{"formula": "AlN(0001) covered by 3/4 ML OH + 1/4 ML H2O at Al atop sites", "case": "band of the O-H stretch of hydrogen-bonded OH bonded to Al (one mode per cell), computational cell 1.0 nm² in area", "xc": "r2SCAN+rVV10", "remark": "the slab has an unscreened polarization field; noisy force constants; rough for a hydrogen-bonded group", "fundamental frequency in the Morse oscillator model [cm^-1]": 3469}